Computed values

Crystal, Symmetry, Case, Functional, Remark, Result, experiment
AlScLu2O6, R-3, "R-3 ordering, 64% unlike pairs", DFT-PBEsol, -, computed band gap 4.17 eV, -
AlInSc3N5, Imm2, -0.75% equibiaxial strain in (001), DFT (LDA), -, computed smallest direct gap 0.989 eV, -
W2MoN3, Amm2, -3% biaxial strain in the (010) plane, BLYP, -, "density of states within about 0.2 eV of the Fermi level 0.540 states/eV per atom; energy relative to the unstrained cell 42.72 meV/atom; mean in-plane stress, positive in tension -22.12 GPa", -
Al3BAs4, R3m, -, GFN1-xTB (tight binding), -, volume 19.6 Å³/atom, -
NiCu5O8, R-3m, -, DFT-PBEsol, doubtful, formation energy -0.68 eV/atom, -
CSiO4, F-43m, -, mBJ, doubtful, hole mass (harmonic mean over directions) 1.832 m_e, -
SnHfPb2O6, I4/m, -, MACE-MPA-0 (machine-learned potential), -, lowest optical phonon at the zone centre (negative if imaginary) -78.77 cm⁻¹, -
MnSc2O4, P4/ncc, -, DFT (r2SCAN), -, largest spin moment on one atom 3.480 μB, -
skutterudite Os4EuSb12, -, -, MACE-MPA-0 (machine-learned potential), -, volume 24.5 Å³/atom, -
zinc chromite, I4_1/amd, -, PET-OMat-S+D3(BJ) (machine-learned potential), doubtful, bulk modulus 176 GPa, "ZnCr2O4 (spinel, Fd-3m): bulk modulus 183.1 GPa"
AlB3N4, P-6m2, -, GW (G0W0@PBEsol), -, computed band gap 5.22 eV, -
AlGa2BAs4, P3m1, "uniaxial ε_[1-100] = -4.5%, ε⊥ = 0", GFN1-xTB (tight binding), without LO-TO splitting, highest zone-center phonon 608 cm-1, -
Zn2Ti, Fd-3m, -, DFT (r2SCAN), -, lowest optical phonon at the zone centre (negative if imaginary) 102.3 cm⁻¹, -
cubic cadmium selenide, F-43m, uniaxial [001] strain of +3%, PET-OMat-S (machine-learned potential), -, "energy relative to the unstrained cell 2.321 meV/atom; uniaxial stress, positive in tension 0.850 GPa", -
MgAl, R-3m, -3% uniaxial strain along [1-100], DFT (LDA), -, "density of states within about 0.2 eV of the Fermi level 0.420 states/eV per atom; mean Fermi velocity 11.46 10⁵ m/s; energy relative to the unstrained cell 4.605 meV/atom; uniaxial stress, positive in tension -2.556 GPa", -
SrBa3Si8, Cmmm, +0.8% equibiaxial strain in (001), DFT-PBE, -, density of states within about 0.4 eV of the Fermi level 0.477 states/eV per atom, -
TiO2, P3121, "+1% uniaxial strain along [0001], other dimensions held", DFT-PBE, doubtful, electron effective mass 1.19 m_e, "unstrained TiO2 (anatase, I41/amd): electron mass 1 m_e (approximate)"
SnCuAg2, Pmm2, uniaxial [001] strain of +0.5%, DFT (LDA), -, density of states within about 0.2 eV of the Fermi level 0.261 states/eV per atom, -
Pt2GeSi, P2_1, -, DFT-PBEsol, -, computed band gap 0.00 eV, -
2H-gold, -, -, revPBE+D3(BJ), -, density of states within about 0.2 eV of the Fermi level 0.294 states/eV per atom; mean Fermi velocity 13.07 10⁵ m/s, -
Sn3CO8, C2, -, SevenNet-0+D3(BJ) (machine-learned potential), -, shear modulus (Hill average) 33.77 GPa; Young's modulus (Hill average) 91.66 GPa, -
B2 FeCo, Pm-3m, -3.6% equibiaxial strain in (001), DFT-PBEsol, -, magnetic moment 2.17 μB/atom, "unstrained FeCo (CuZn type, Pm-3m): saturation moment per atom 2.35 μB (0 K, ordered state)"
GaTe, -, "sheet, +1% uniaxial strain in its plane, at right angles to a shortest lattice vector", PBEsol+D3, -, electron affinity 3.58 eV, -
In8Se5S3, P3m1, -, RPBE+D3, -, computed smallest direct gap 0.559 eV, -
ReTaS4, P-6m2, -, r2SCAN+rVV10, -, density of states within about 0.2 eV of the Fermi level 0.664 states/eV per atom, -
SnSi4C5, P3m1, -, DFT (r2SCAN), doubtful: it includes the strain energy of another functional's geometry, formation energy -0.02 eV/atom, -
SnNaP, P6_3mc, +1% equibiaxial strain in (10-10), RPBE, -, electron effective mass 0.28 m_e, -
Rb2MnI6O18, R-3, -, DFT (r2SCAN), -, largest spin moment on one atom 2.880 μB, -
Hg2Zn2S3Te, P3m1, -, Stillinger-Weber (force field), -, volume 24.2 Å³/atom, -
lithium hexafluoromanganate(IV), P-3m1, -, PBE+U, -, formation energy -2.86 eV/atom, -
Ni4Al2BiSb, Pm, +1% uniaxial strain along [001], DFT-PBE, -, density of states within about 0.2 eV of the Fermi level 0.417 states/eV per atom, -
Ni2CoSi6, I4/mmm, under an applied pressure of 1.5 GPa, DFT-PBE, -, density of states within about 0.2 eV of the Fermi level 0.146 states/eV per atom, -